monoclinic hafnium dioxide in P2<sub>1</sub>/c, #14, Nb at the Hf position, charge 0, spin 1/2, about C1 symmetry, nucleus: O with 1 Nb at 2.00 Å and 2 Hf at 2.07 to 2.13 Å, 2.0 Å from the atom with the most spin by PBEsol on HSE06 geometries (remark: the sign means little, as η is near 1) → oxygen-17 quadrupole coupling constant (QCC) 1.38 MHz
monoclinic zirconium oxide in P2<sub>1</sub>/c, #14, Ga at the Zr position, charge +1, spin 1, about C1 symmetry, nucleus: O with 3 Zr at 2.03 to 2.18 Å, 2.89 Å from the atom with the most spin by r2SCAN on HSE06 geometries (remark: a lower, rearranged state exists) → oxygen-17 quadrupole coupling constant (QCC) -1.06 MHz, integrated spin magnetization in the atom's Voronoi volume 0.035 electrons
β-gallia, Rh at the Ga position, charge +2, spin 1, on the Ga site with 6 O at a mean 2.00 Å, about Cs symmetry, nucleus: O with 1 Rh at 1.91 Å and 2 Ga at 1.91 Å, 1.91 Å from the atom with the most spin by DD-PBE0 on HSE06 geometries (remark: the sign means little, as η is near 1) → oxygen-17 quadrupole coupling constant (QCC) 5.06 MHz
zinc(II) oxide, S at the O position, charge +1, spin 1/2, about C1 symmetry, nucleus: O with 4 Zn at 1.96 to 1.98 Å, 3.24 Å from the atom with the most spin by PBEsol on HSE06 geometries (remark: this charge is never the stable one; not fully relaxed; probably depends on the cell's size; sensitive to the k-mesh) → oxygen-17 quadrupole coupling constant (QCC) -1.12 MHz, integrated spin magnetization in the atom's Voronoi volume 0.017 electrons
hafnon (hafnium orthosilicate), pair made of a Si-on-Hf antisite and F at the O position, charge 0, spin 1/2, about C1 symmetry, nucleus: O with 1 Si at 1.61 Å and 1 Hf at 2.04 Å, 2.49 Å from the atom with the most spin by r2SCAN on HSE06 geometries → oxygen-17 quadrupole coupling constant (QCC) -3.05 MHz, integrated spin magnetization in the atom's Voronoi volume 0.041 electrons
ordered Hf<sub>0.5</sub>Zr<sub>0.5</sub>O<sub>2</sub> in Pc, #7, pair made of Ta at the Hf position and Si at the Hf position, polar orthorhombic phase, Hf and Zr in alternate (001) planes, charge 0, spin 1/2, about C1 symmetry, nucleus: O with 1 Ta at 2.10 Å, 2 Zr at 2.15 to 2.20 Å and 1 Hf at 2.26 Å, 2.1 Å from the atom with the most spin by PBEsol on HSE06 geometries (remark: this charge is never the stable one; the sign means little, as η is near 1) → oxygen-17 quadrupole coupling constant (QCC) 0.82 MHz
anatase titania in I4<sub>1</sub>/amd, #141, pair made of Y at the Ti position and N at the O position, charge -1, spin 1/2, about C2v symmetry, nucleus: O with 3 Ti at 1.92 to 1.99 Å, 2.7 Å from the atom with the most spin, mean of 4 alike by r2SCAN on HSE06 geometries (remark: this charge is never the stable one) → oxygen-17 quadrupole coupling constant (QCC) -0.78 MHz, integrated spin magnetization in the atom's Voronoi volume 0.044 electrons
rutile SnO2 in P42/mnm, In on Sn's site next to In on Sn's site, charge +1, spin 3/2, about C1 symmetry, nucleus: O with 2 Sn at 2.16 to 2.18 Å and 1 In at 2.30 Å, 3.37 Å from the atom with the most spin by r2SCAN on HSE06 geometries (remark: a lower, rearranged state exists; a state with opposed spins is lower; the ground state is unsure) → oxygen-17 quadrupole coupling constant (QCC) -10.3 MHz, integrated spin magnetization in the atom's Voronoi volume 0.744 electrons